First-principles data

When In-substituted Ga$_{0.75}$Sc$_{0.25}$N in the layered hexagonal phase, kept flat, with In at 12.5% cation-site occupancy (stress-free, one quasi-random Ga30Sc12In6N48 cell) is calculated with r2SCAN meta-GGA (remark: not checked against measurements), the energy relative to the wurtzite phase is 258.2 meV per formula unit.
When Cr-substituted AlN in the layered hexagonal phase, kept flat, with Cr at 4.17% cation-site occupancy (stress-free, one quasi-random Al46Cr2N48 cell) is calculated with GGA-PBEsol (remark: not checked against measurements), the energy relative to the wurtzite phase is 149.1 meV per formula unit.
We ran r2SCAN meta-GGA on ZB AlN containing 16.7% magnesium and 8.33% vanadium (cation basis) (stress-free, one quasi-random Al36Mg8V4N48 cell) (remark: not checked against measurements; a structure has almost no gap, so the k-mesh may be too coarse) and found that its energy relative to the wurtzite phase is 108.4 meV per formula unit.
When zincblende AlN with 25% La cation substitution (stress-free, one quasi-random Al36La12N48 cell) is calculated with r2SCAN meta-GGA (remark: not checked against measurements), the energy relative to the wurtzite phase is -64.4 meV per formula unit.
When scandium-doped bulk AlN in the graphite-like hexagonal phase (sheets held planar, 50% total doping on a cation basis, alternating doped and undoped sheets) (stress-free, Al24Sc24N48 cell) is calculated with r2SCAN+rVV10 (remark: not checked against measurements), the energy relative to the wurtzite phase is 69.0 meV per formula unit.
When zinc blende GaN with Sc on 8.33% of the cation sites (stress-free, one quasi-random Ga44Sc4N48 cell) is calculated with r2SCAN meta-GGA (remark: not checked against measurements), the energy relative to the wurtzite phase is 22.7 meV per formula unit.
When cubic rocksalt (B1) ZnO with 4.17% beryllium substitution on the cation sublattice (stress-free, one quasi-random Zn46Be2O48 cell) is calculated with GGA-PBEsol (remark: the same calculation in r2SCAN+rVV10 missed its lab check), the energy relative to the wurtzite phase is 257.3 meV per formula unit.
We ran DFT-LDA on magnesium and tantalum co-doped GaN, rocksalt phase, at 33.3% and 16.7% of the cation sites, respectively (stress-free, one quasi-random Ga24Mg16Ta8N48 cell) (remark: the same calculation in r2SCAN+rVV10 missed its lab check) and found that its energy relative to the wurtzite phase is 169.4 meV per formula unit.
When cation-deficient rocksalt GaN with 12.5% Ti and 4.17% compensating vacancies on the cation sublattice (stress-free, one quasi-random Ga40Ti6N48 cell) is calculated with HSE06 on r2SCAN+rVV10 geometries (remark: the same calculation in r2SCAN+rVV10 missed its lab check), the energy relative to the wurtzite phase is 696.2 meV per formula unit.
When layered hexagonal (held flat) Al0.67Sc0.33N with Be on 6.25% of the cation sites and compensating vacancies on 2.08% of the N sites (stress-free, one quasi-random Al29Sc16Be3N47 cell) is calculated with r2SCAN+rVV10 (remark: not checked against measurements), the energy relative to the wurtzite phase is 91.8 meV per formula unit.
We ran r2SCAN meta-GGA on calcium and hafnium co-doped GaN, rocksalt phase, at 25% and 25% of the cation sites, respectively (stress-free, one quasi-random Ga24Ca12Hf12N48 cell) (remark: the same calculation in r2SCAN+rVV10 missed its lab check) and found that its energy relative to the wurtzite phase is 168.3 meV per formula unit.
When zinc blende Al0.75Sc0.25N with B on 12.5% of the cation sites (stress-free, one quasi-random Al30Sc12B6N48 cell) is calculated with r2SCAN meta-GGA (remark: not checked against measurements), the energy relative to the wurtzite phase is 82.9 meV per formula unit.